the reactant complex of the gas-phase abstraction Sc(N(CH3)2)3 + CH3 → Sc(CH3NCH2)(N(CH3)2)2 + CH4 (doublet) was studied in PW6B95-D3(BJ)//ωB97X-D3(BJ) (remark: not checked against measurements), where its H − H(separated reactants) at 298 K equals -80.4 kJ/mol.
A Fe_Hf center in hafnon (hafnium(IV) silicate) (in its lowest form at each charge) was studied in HSE06 (remark: the spin is unsure; not checked against measurements), where its V_rel (q = 0) equals -2.1 Å³.